Calculated properties

formula & case & theory & remark & IR intensity per cell summed over both in-plane directions [km/mol] \\
\hline
OH-terminated α-cristobalite SiO$_2$(101) with 4.9 single Si-OH groups per nm² & band of the O-H stretch of hydrogen-bonded OH bonded to Si (one mode per cell) at the reacting site after the step O-HfI3* + H2S → O-HfI2(SH)* + HI (earlier: HfI4 binds at O-H and loses I as HI), cell covering 1.6 square nanometres & GGA-PBEsol & not checked against measurements; the product may have lower forms; rough, from few k-points & 1400 \\